DFT results

CaMgCu2 (space group Pnma) / DFT (r2SCAN) / plasma frequency: 4.16 eV / RMS Fermi velocity: 5.77 ×10⁵ m/s / ρ_0 × λ: 17.4 ×10⁻¹⁶ Ω m² / ħω_p,min: 2.73 eV / ω_p,max: 5.22 eV / ρ_0λ along the best axis: 11.9 ×10⁻¹⁶ Ω m²
Li4Y5Tl4 (space group I4/m) / DFT (r2SCAN) / plasma frequency: 2.68 eV / RMS Fermi velocity: 4.56 ×10⁵ m/s / ρ_0 × λ: 34.3 ×10⁻¹⁶ Ω m² / ħω_p,min: 1.01 eV / ω_p,max: 4.41 eV / ρ_0λ along the best axis: 13.2 ×10⁻¹⁶ Ω m²
Fe2Rh5Pd (space group I4/mmm) / DFT (r2SCAN) / plasma frequency: 5.55 eV / RMS Fermi velocity: 4.74 ×10⁵ m/s / ρ_0 × λ: 8.17 ×10⁻¹⁶ Ω m² / ħω_p,min: 5.37 eV / ω_p,max: 5.64 eV / ρ_0λ along the best axis: 8.01 ×10⁻¹⁶ Ω m²
LaHfNi4Al2 (space group P-6m2) / DFT (r2SCAN) / plasma frequency: 3.81 eV / RMS Fermi velocity: 3.44 ×10⁵ m/s / ρ_0 × λ: 13.9 ×10⁻¹⁶ Ω m² / ħω_p,min: 2.18 eV / ω_p,max: 4.41 eV / ρ_0λ along the best axis: 10.5 ×10⁻¹⁶ Ω m²